Simulation summary

LAK with a full core hole on r2SCAN geometries run on indium zinc oxide (amorphous, 1 In per 3 Zn), mean spectrum of 8 random O atoms, pristine structure from quench run 4, 1 eV line broadening, absolute energy scale set by the measured peak of ZnO (remark: not checked against measurements; a learned potential made the glass) finished: oxygen K-shell absorption cross-section σ at the spectrum's only peak = 1.03 Mb
DFT (r2SCAN) run on wurtzite BeO (space group P63mc), Cl on O's site finished: unpaired-spin count for q = +1 = 0.0, unpaired-spin count for q = 0 = 1, unpaired-spin count for q = -1 = 0.0, m_loc(Cl), q = 0, PAW-sphere projection = 0.00 μB
LAK on r2SCAN geometries run on a-InGaZnO4 at a low density of 5.53 g/cm³, O atom (neighbours Ga at 1.88 Å (which has 4 O), Zn at 2.02 Å (4 O), Zn at 2.04 Å (4 O), In at 2.23 Å (3 O); 4.66 Å from the defect) at an O vacancy holding one H (charge 0; as H on metal; the missing O was bonded to 3 In and 1 Ga; nearest metals Ga at 1.9 Å, In at 2.6 Å, In at 2.6 Å, In at 3.2 Å and Ga at 3.2 Å) (remark: not checked against measurements; a learned potential made the glass; this form is never the stable one in HSE06) finished: ¹⁷O a_iso = -52.4 MHz, ¹⁷O HFC tensor principal value of least magnitude = -39.3 MHz, principal ¹⁷O HFCC (middle in magnitude) = -39.7 MHz, ¹⁷O hyperfine coupling A_zz (largest-magnitude principal value) = -78.0 MHz
r2SCAN+rVV10 run on lone In adatom on a suspended h-BN sheet, one layer thick, with a tetravacancy of one N and its three neighbours, its 6 edge atoms replaced by O (remark: this method missed its lab check) finished: binding energy at the global-minimum site with respect to the free atom, positive if bound = 0.47 eV, energy of the transition state for crossing the sheet, with the free atom as zero = 0.38 eV, energy at the most stable site relative to bulk In = 2.17 eV, energy of the penetration transition state referenced to bulk In = 3.03 eV, lowest-energy-site energy with respect to an adatom on the pristine monolayer = -0.15 eV, energy of the penetration transition state referenced to the adatom on the pristine sheet = 0.70 eV
RPBE run on threefold-coordinated Si with two O and one Si neighbours and an unpaired dangling bond, near the SiO2/Si(001) interface (model 2), 0.9 Å into the amorphous SiO2 from interface 1, total charge 0, reaction: Si-H + H2O → Si-OH + H2 (remark: one path at one site in one model; the products have a lower arrangement; not checked against measurements) finished: ΔE of the final state (reference: passivated site alone at q = 0 and free H2O) = 0.48 eV
r2SCAN-D4//ωB97X-D3(BJ) run on gas-phase ion-pair formation e⁻ + SiCl2(NHMe2) → SiCl2⁻ + HNMe2⁺ + e⁻ (remark: not checked against measurements) finished: minimum energy thermochemically required for the reaction at 0 K = 7.82 eV
r2SCAN+rVV10 run on acetylacetone (enol) adsorbed on Si(100)-(2×1), with one NH2 and one H on each dimer, and every NH2 on the same side of the row, molecular adsorption, coverage 0.85 nm⁻² (remark: at best metastable, as a reacted form is lower in r2SCAN+rVV10) finished: slab deformation energy = 0.05 eV, ΔE_def of the adsorbate = 0.01 eV, interaction energy between the distorted adsorbate and distorted surface = -0.59 eV, E_ads,nl (nonlocal dispersion part of the adsorption energy) = -0.28 eV
r2SCAN+rVV10 run on substrate-free Hf0.5Zr0.5O2 film with a thickness of 4 cation layers, cut parallel to the (111) plane of the polar Pca21 crystal, bare faces, alternately stacked Hf and Zr planes, polar direction parallel to c (remark: not checked against measurements) finished: total energy of the corresponding bulk phase relative to the bulk m-phase (P21/c) = 38.7 meV per cation, vacuum level of the positively polarized surface relative to the negatively polarized surface = -1.50 eV
r2SCAN on r2SCAN+rVV10 geometries run on a-HfO2 functionalized with OH at 6.7 groups/nm², surface O atom (bonded to 2 H and Hf; donating 2 H bonds to O; 1.3 Å below the adsorbate-free surface's top heavy atom) beside reacted tBuCOOH (split into C5H9O2 (on Hf) and H (on O)), surface concentration Γ = 0.84 nm⁻² (remark: one small patch, and a learned potential made the glass; other products may be lower) finished: O Bader charge (ground state) = -1.41 e, q_Bader(O) with the core hole (hole charge included) = -0.88 e
LAK on r2SCAN geometries run on a-InGaZnO (In:Ga:Zn = 2:1:2), O vacancy (charge +1; the missing O was bonded to 2 In and 1 Zn; nearest metals In at 2.0 Å, In at 2.1 Å, Zn at 2.3 Å, Zn at 2.9 Å and Ga at 3.6 Å) (remark: not checked against measurements; a learned potential made the glass; it may ionize in a larger cell; this form is never the stable one in HSE06) finished: standard deviation of the complete electron paramagnetic resonance line shape from hyperfine coupling to indium, gallium and hydrogen nuclei = 192.1 mT, second-moment width √M_2 of the full In, Ga and H ESR hyperfine envelope omitting the nucleus with the largest share of M_2 = 68.4 mT, PR_spin (fraction of cell, ≈160 atoms) = 0.091
ωB97M-V//ωB97X-D3(BJ) run on gas-phase dissociative electron attachment e⁻ + ZnEtCl → ZnEt⁻ + Cl (remark: not checked against measurements) finished: minimum energy thermochemically required for the reaction at 0 K = 3.88 eV
HSE06 ΔSCF run on amorphous SiO2 capped with amorphous HfO2, O atom (bonded to 3 Hf at 1.97 to 2.09 Å; 3.8 Å from the defect's centre; 3.2 Å into the amorphous HfO2 from the interface) at an O vacancy (charge +1; spin moment 1 μB; 5.5 Å into the amorphous HfO2 from the interface) in a stack (remark: atoms' shifts narrowly missed their lab check; one small model of the interface; the mean of any spin-split line) finished: O 1s BE shift (reference: mean peak position inside the amorphous HfO2, defect absent) = -0.07 eV